DFT results

With MACE-MPA-0 (machine-learned potential), we obtain for HfTiMoNi [F-43m] a shear modulus (Hill average) of 63.15 GPa, a Young's modulus (Hill average) of 166.0 GPa, an elastic constant C11 of 248.5 GPa, an elastic constant C12 of 99.52 GPa, an elastic constant C44 of 56.56 GPa and a Poisson's ratio (Hill average) of 0.315.

Calculations on Tl substituting for Cd in CdP2 [Pna21] (1 in 8) with BEEF-vdW (remark: doubtful: it includes the strain energy of another functional's geometry) yield a substitution energy of 1.29 eV.

With optB88-vdW, we obtain for a (100)-oriented surface of SrAg2Zn2 [P4/nmm] (8.9 Å film) (remark: doubtful) a density of states within about 0.2 eV of the Fermi level of 0.478 states/eV per atom.

With PET-OMat-S (machine-learned potential), we obtain for a (110)-oriented surface of Hf2FeCu [P4/mmm] (4.4 Å film) a surface energy of 1.47 J/m².